First-principles data

LDA predicts that wurtzite GaN doped with 16.7% In on the cation sites (σ = 0, Ga40In8N48 SQS (one configuration), homogeneous P reversal, wurtzite → h-BN-like → inverted wurtzite) (remark: the same calculation in r2SCAN+rVV10 missed its lab check; real films switch at far lower fields) has an intrinsic coercive field from the maximum slope of the switching path, forward of 38.8 MV/cm and an intrinsic E_c from the steepest slope of the path (backward) of 38.7 MV/cm.
HSE06 + Boltzmann transport with a constant relaxation time gives Li2RhAl in F-43m (structure optimized with r2SCAN) (remark: the same calculation in r2SCAN missed its lab check on Hall coefficients for a constant mean free path; the mean Hall coefficient's sign depends on the scattering that is assumed) an initial slope dρ_H/dB of the ordinary Hall resistivity at 295 K (negative if electron-like) of 0.100 ×10⁻¹⁰ m³/C.
r2SCAN+rVV10 gives the etch step (*O)2SiF2 + Cl2(g) → (*O)SiClF2 + *OCl (Cl2 breaking the Si-O back bond; once the site has reacted with 1 HF) on a-SiO2 (1.4 free OH nm⁻²) (Si site with initial bond lengths Si-F 1.58, 1.58 Å and Si-O 1.59, 1.60 Å, breaking the 1.59 Å bond, 1.45 nm² cell) (remark: one patch of a glass that a learned potential made; one site of one small amorphous model; the surface is metastable, as it has a lower form) an interatomic distance between the newly bonded Si and Cl atoms in the product of 2.00 Å and an interatomic distance between the newly bonded O and Cl atoms in the product of 1.68 Å.
RPBE predicts that a 2-atom Ir cluster on Cu(100) (lowest form found, unreacted with the surface) (remark: the same calculation in r2SCAN+rVV10 missed its lab check) has an island binding energy per atom with respect to well-separated adatoms (> 0 if bound) of 0.44 eV, a detachment energy of one atom to an isolated adatom of 0.88 eV, a formation energy per atom relative to the bulk metal of 1.79 eV and an E_b/n relative to isolated gas-phase atoms (positive = bound) of 4.74 eV.
vdW-DF2 predicts that Br2 on the bare (010) surface of orthorhombic NiSi (Pnma, b the shortest lattice parameter) (coverage 0.89 per nm², reacted: split into 2 × Br (on Si), 1 Br-Br bond opened) (remark: the thin slab distorts; the surface is metastable, as it has a lower form) has a minimum Br-Si distance between adsorbate Br and surface Si of 2.34 Å.
LAK ΔSCF on r2SCAN geometries predicts that a Ga atom (neighbours O at 1.81, 1.82, 1.85 and 1.87 Å; nearest metal Zn at 2.86 Å) in amorphous form of InGaZnO4 (pristine, quenched model 5) (remark: not checked against measurements; a learned potential made the glass) has a ΔE_B(Ga 2p) with respect to the pristine-film Ga average of -0.06 eV.
r2SCAN on r2SCAN+rVV10 geometries predicts that Hf replacing Al at the 180° (21-30) DW in wurtzite-phase AlN (an IDB* broken by a kink at every 2.5 cells, which steps forward by shifting these kinks along, carrying one defect of charge +1 on every 123 Å² of wall) (remark: not checked against measurements) has a domain-wall motion barrier without the defect, for the same wall area of 1.519 eV.
ωB97X-D3(BJ) predicts that gaseous Co(CO)(NO)(OH2)⁻ (doublet, in loosely held pieces, anion of: aqua(carbonyl)(nitrosyl)cobalt) has a Hirshfeld charge q(Co) of -0.12 e and a Hirshfeld spin population on the Co atom of -1.16.
r2SCAN+rVV10 gives a Cl atom (bonded to Zr, and to Al of the surface; one of 4 alike) of intact adsorbed ZrCl4 on pristine AlN(10-10) (adsorbed at an areal density of 1.08/nm²) a Cl–Zr bond length of 2.63 Å, a Cl–Al(surf) bond length of 2.35 Å and a height relative to the topmost heavy atom of the surface before adsorption of 2.1 Å.
PBEsol gives substitutional Zn (Mo site) at the 1/2⟨111⟩ dislocation of edge character in Mo in Im-3m (1/2⟨111⟩(110) slip system, dislocation line along ⟨112⟩, one defect every 7.7 Å along the dislocation) (remark: the same calculation in r2SCAN missed its lab check in other metals) a dislocation binding energy E_b (E_b > 0 means attraction) of 0.78 eV.
rev-vdW-DF2//r2SCAN+rVV10 predicts that AlMe2Cl adsorbed on Ge(100)-(2×1), with one SH and one H on each dimer, and every SH on the same side of the row (molecularly adsorbed at 0.78 per nm²) (remark: not checked against measurements) has an adsorption energy relative to half a free dimethylaluminum chloride molecule, [AlMe2Cl]2 of -0.29 eV.
r²SCAN gives the Cu vacancy on Al-terminated C2/m CuAl(11-1) (top atoms rearranged to the lowest-energy geometry found in the as-cut cell, unit cell with β = 125°) (remark: this method missed its lab check on pure metals' adatoms; a lower path may exist; another, rearranged cut of this plane is lower; this form of the face wouldn't be stable in equilibrium) a barrier height for migration along the [1-10] direction of 1.55 eV and an E_m (⊥ [1-10]) of 1.74 eV.
transition-state theory on ωB97M-V//r2SCAN+rVV10 predicts that the reaction Mg(C5H5)2(g) + NH2* → NH(MgC5H5)* + C5H6(g) (exchange with a surface group; the two bonds swap partners) at a surface Ga atom on otherwise clean In0.25Ga0.75N(10-10) surface (neighbouring N capped by H, 1.39 nm² simulation cell) (remark: not checked against measurements; a higher saddle may lie on the way; a lower path may exist; crowded by its periodic images; one random arrangement of the alloy; the products lie above the transition state; the saddle covers only a later part of the step) has a common logarithm of the rate constant in s⁻¹ for going from the path's initial state over the barrier at 700 °C of 4.2, a common logarithm of the rate constant in s⁻¹ for going from the path's initial state over the barrier at 900 °C of 5.8 and a common logarithm of the rate constant in s⁻¹ for going from the path's initial state over the barrier at 1100 °C of 6.9.
PBEsol gives randomly placed Si atoms on Ni sites in Ni2Si in Pnma (6.2 per 100 lattice sites, or 9% of the Ni sites) a typical nearest-neighbour Si–Si separation of 2.56 Å, a typical nearest-neighbor distance from Si to Ni of 2.28 Å and a typical nearest-neighbour Ni–Ni separation of 2.50 Å.
HISS gives a C dangling bond (backed by three Si) near the interface of SiO2 on the polar faces of 4H-SiC (0.8 Å into the 4H-SiC from interface 2, the C face, (000-1), of 4H-SiC against SiO2, total charge 0, reaction: C-H + H2O → C-OH + H2) (remark: one path at one site in one model; an end point may not be fully relaxed; the path dips below its end; not checked against measurements) a final-state energy relative to the isolated neutral passivated site and gas-phase H2O of 3.46 eV.
PBEsol + Boltzmann transport with electron-phonon scattering gives delta′-Al3Li (remark: the same calculation in r2SCAN missed its lab check on Hall coefficients for a constant mean free path) an initial slope dρ_H/dB of the ordinary Hall resistivity at 295 K (negative if electron-like) of 0.212 ×10⁻¹⁰ m³/C and a 295 K carrier Hall mobility (phonon scattering only) of 4.5 cm² V⁻¹ s⁻¹.
HSE06 on r2SCAN geometries gives a Ga atom (bonded to 5 O; 3.93 Å from the defect) at interstitial H (charge -1; as H on metal; nearest metals Zn at 1.6 Å, In at 1.9 Å, In at 3.0 Å, Zn at 3.3 Å and Zn at 3.3 Å) in a-InGaZnO (In:Ga:Zn = 2:2:1) (remark: such values missed their lab check; a learned potential made the glass; usually not the lowest form at this charge; includes a lasting rearrangement of the glass) a ⁷¹Ga NMR quadrupolar coupling parameter C_Q of -5.4 MHz.
DD-RSH-CAM predicts that a silver substitutional on hafnium (Ag_Hf) in ferroelectric orthorhombic HfO2 (remark: the carriers may be the host's own; a charge may not be stable) has a highest stable charge state of 1 e.
RPBE ΔSCF on r2SCAN+rVV10 geometries gives a surface Ir atom (bonded to 9 Ir, and to Cl of the adsorbate; level with the adsorbate-free surface's top heavy atom; one of 6 alike) beside reacted SOCl2 (split into OS (on Ir) and 2 × Cl (on Ir)) on clean Ir(111) surface (adsorbed at an areal density of 0.98/nm²) (remark: other products may be lower) an Ir 4f7/2 core-electron binding energy (CEBE) from E_F on a scale anchored to one measured line of 60.44 eV and an Ir 4f7/2 core-level shift with respect to the substrate line of -0.37 eV.
PBEsol on r2SCAN+rVV10 geometries predicts that Zr replacing Al at the 180° (10-10) DW in wurtzite-phase AlN (IDB* boundary (zigzag), defect carrying charge +1, sheet density of one defect per 93 Å², wall translated with a flat profile) (remark: not checked against measurements; uncorrected for its images' field, which can attract the wall) has an activation energy of the single wall step that crosses the defect, taken in the easier direction of 2.599 eV, an activation energy of the single wall step that crosses the defect, taken in the harder direction of 2.599 eV, a largest overall uphill energy for the domain wall to get past the defect, easier of the two directions of 2.933 eV and a ΔE_barrier for the DW to pass the defect, overall, harder direction of 2.955 eV.
rev-vdW-DF2 gives SiCl2I on Si-terminated Mo3Si(110) a net charge of the adsorbed species by Bader analysis of -0.43 e, an adsorption-induced work function change at a coverage of one adsorbate per 1.35 nm² of 0.23 eV and a highest harmonic wavenumber of the adsorbate of 506 cm-1.
PW6B95-D3(BJ)//ωB97X-D3(BJ) gives the gas-phase oxidative addition Mo(CH2CHCH2)Cp(CO) + Si2H6 → Mo(CH2CHCH2)(SiH3)2Cp(CO) (remark: the same calculation in ωB97M-V missed its lab check on transition metals' reaction enthalpies) an enthalpy of reaction at 298 K of -161.6 kJ mol⁻¹.
optB88-vdW predicts that COS adsorbed on bare C54-TiSi2(001) (coverage 0.64 per nm², intact) (remark: partly dissociated, with a bond stretched by over 18%; the thin slab distorts; the surface is metastable, as it has a lower form) has a minimum O-Ti distance between adsorbate O and surface Ti of 2.00 Å.
rev-vdW-DF2 gives Au_4 on single-layer WSe2 (without surface reaction) (remark: the same calculation in r2SCAN+rVV10 missed its lab check) an energy of the heaped or upright form less the flat-lying form of -0.80 eV.